| Formula | Functional | Remark | E<sub>a</sub> relative to separately adsorbed reactants [eV] |
|---|---|---|---|
| surface reaction CH<sub>2</sub>CHCCH<sub>2</sub>O* + O* ⟶ CHCHCCH<sub>2</sub>O* + OH* on the Ru(10-11) slab | rev-vdW-DF2 | this method missed its lab check | 1.24 |
| reaction of adsorbed MoOF<sub>4</sub> with adsorbed AlH<sub>3</sub> to form adsorbed AlH<sub>3</sub>F and MoOF<sub>3</sub> on Mo(110) | rev-vdW-DF2 | this method missed its lab check; a reactant or product has no intact minimum; further bonds break past the saddle | 0.41 |
| surface reaction CHCHO* + O* ⟶ CHCO* + OH* on the Rh(211) slab | r2SCAN+rVV10//rev-vdW-DF2 | the same calculation in rev-vdW-DF2 missed its lab check; the slab's lower magnetic state isn't used | 1.44 |
| H<sub>2</sub>* + F* → HF* + H* on Ir(211) | optB88-vdW//rev-vdW-DF2 | the same calculation in rev-vdW-DF2 missed its lab check; the program warned about an electronic state; the path may rise further; only an estimate, as no saddle converged | 0.11 |